Simulation summary

RbAuSeS2(110) (No. 15), 10.9 Å film
functional: r²SCAN
electron affinity (EA): 3.4 eV

Tl2MnSnTe4(100) (No. 121), 8.4 Å film
functional: HSE
remark: not the ground state
electron affinity (EA): 4.4 eV

PbMn2Cl6 (P-31m), (11-20) surface, 9.7 Å film
functional: HISS
electron affinity (EA): 3.2 eV

In2Sb4Se4Te5, two-dimensional crystal
functional: optB88-vdW
remark: doubtful
electron affinity (EA): 4.9 eV

MgHg2ZnTe4(11-20) (No. 160), 9.0 Å film
functional: HSE
electron affinity (EA): 3.8 eV

Ba3Sc2Bi4 (C2/m), (010) surface, 4.9 Å film
functional: HSE
electron affinity (EA): 2.6 eV

ZnWO4 (zinc tungsten oxide) (No. 14), (010) surface plane, 9.3 Å film
functional: r²SCAN
electron affinity (EA): 4.5 eV

Pb3S2Br2, thin film exposing the (001) face, about 8 Å thick (on the ordered crystal's own axes), with I for the outermost Br
functional: MS-B86bl
electron affinity (EA): 3.4 eV

Pb3CdS2Se2(11-20) (No. 166), 10.4 Å film
functional: optB86b-vdW
electron affinity (EA): 4.3 eV

WSTe, Bi substituting for Te in a sheet, 1 in 12
functional: HISS
remark: doubtful
electron affinity (EA): 4.6 eV

scheelite-type barium molybdate(VI) (No. 88), (001) surface plane, 12.6 Å film
functional: HSE
electron affinity (EA): 2.4 eV

MgCdI4 (P2/m), sheet, 2 layers
functional: rev-vdW-DF2
electron affinity (EA): 4.4 eV

CsRbPb2Bi2(010) (No. 44), 14.0 Å film
functional: N12
electron affinity (EA): 2.6 eV

RbHgBiBr6(11-20) (No. 149), 3.7 Å film
functional: HSE
electron affinity (EA): 3.2 eV

Sr2SnO2S2 (C2/m), (010) surface, 3.8 Å film
functional: r²SCAN
electron affinity (EA): 3.1 eV

CoAs2O6(10-11) (No. 162), 12.1 Å film
functional: HISS
remark: not the ground state
electron affinity (EA): 4.3 eV

Rb2HfCl6 (rubidium hexachlorohafnate) (No. 148), (10-11) surface plane, 11.6 Å film
functional: N12-SX
electron affinity (EA): 2.1 eV

At (astatine) (No. 64), two-dimensional crystal, 1 layer
functional: PBEsol+D3(BJ)
electron affinity (EA): 5.1 eV

Ag2PdF4(010) (No. 14), 4.4 Å film
functional: r²SCAN
electron affinity (EA): 5.1 eV

PbCdSe2(10-10) (No. 186), 3.7 Å film
functional: r²SCAN
electron affinity (EA): 3.7 eV

Rb2PdBr4Cl2 (I4/mmm), (101) surface, 11.8 Å film
functional: r²SCAN
electron affinity (EA): 5.5 eV

SnGe5 (P21/m), (010) surface, 8.2 Å film, hydrogen-capped
functional: MS0
electron affinity (EA): 3.5 eV

Sc2S3 (discandium trisulfide), substitutional Se impurity at the S site (3-fold site) in a sheet, 1 in 21
functional: LDA
electron affinity (EA): 5.2 eV

MgMnBi2S4Br2 (C2/m), (010) surface, 7.8 Å film
functional: r2SCAN+rVV10
remark: not the ground state
electron affinity (EA): 3.9 eV